Simulation summary

[VASP (PBEsol)] beryllium-doped BP with a dopant concentration of 10^20.37 cm⁻³, grown at 1100 °C and anion share 0.35: log10 of the hole concentration in cm⁻³ = 20.37, acceptor ionization energy = 0.0710 eV, log10 dopant solubility [cm^-3] = 19.74, supersaturation of the dopant = 0.356 eV
[r2SCAN] Gd1 K3 O3 [C2/m]: formation energy = -2.1 eV atom⁻¹
[LDA] Zn2GaSe3Cl [P1]: net magnetic moment μ = 0.0 μ_B/atom
[RPBE] (0001)-oriented C1 Ga2 Mo2 surface [P6_3/mmc]: final-state energy E_FS for CH4 dissociation (adjacent fragments, RPBE) = -0.15 eV
[r2SCAN] Zr2AlC [C2/m]: net magnetic moment μ = 0.0 μ_B/atom
[r2SCAN] Cu2Sb-type manganese aluminum germanide: largest atomic magnetic moment = 2.56 μB, saturation magnetisation μ_0M_s = 0.62 T, Fermi-level spin polarization magnitude = 45 %, E(lowest non-FM order) − E(FM) = 24 meV per magnetic atom [observed: ordered moment = 1.7 μB (Cu2Sb type, for Mn, M(I) site), saturation magnetisation = 0.36 T]
[HSE06+D3] Cu2CdSnTe4 [I-42m]: theoretical bandgap = 0.9 eV
[r2SCAN] Pd2 Pt2 W1 [R-3m] (remark: the magnetic order is undecided): net magnetic moment μ = 0.1 μ_B/atom
[VASP (RPBE)] Pt3In-covered Re(0001) subjected to −1% strain at T = 200 °C: E_exch with layer 2 (minimum) = 1.06 eV, metal–CO stretching frequency for on-top CO = 428 cm-1, stretching frequency ν(C–O) for top-site CO = 2047 cm-1, desorption temperature T_des = 186 K, CO surface coverage = 0.00 ML
[r2SCAN] (110)-oriented Au1 Mg2 surface [Pnma]: work function = 3.7 eV
[r2SCAN+U] permanganate of potash (KMnO4) [I-42m]: formation energy = -1.3 eV atom⁻¹ [observed: KMnO4 (Pnma): formation enthalpy = -837.2 kJ/mol, or -1.446 eV/atom (298.15 K)]
[our DFT code (PBE)] type-A CoSi2/Si interface with Pt first, 2/3 ML Al in plane 0 and a doping concentration of 3 × 10²⁰ cm⁻³: ideal work of separation = 2.35 J/m2, depth of the Fermi level in the slab's own bands = 0.00 eV, common logarithm of the p-contact specific contact resistance = -9.13 Ω cm²
[r2SCAN] zircon-type scandium(III) phosphate [I4_1/amd]: E_ST(h⁺) = 0.40 eV, single-particle level of the hole polaron measured from the VBM = 1.38 eV
[RPBE] metallic silver (Ag) [Fm-3m], (111) facet: S adsorption energy (RPBE) = -0.02 eV
[r2SCANh] C2 Ru1 Th1 [Amm2]: theoretical bandgap = 0.0 eV
[HSE06 (with PBE's spin-orbit coupling added)] In2ZrI6 [P21/c], gap: HSE06, wavelength: 589, thickness: 500: theoretical band gap indirectness with SOC (E_dir − E_g) = 0.01 eV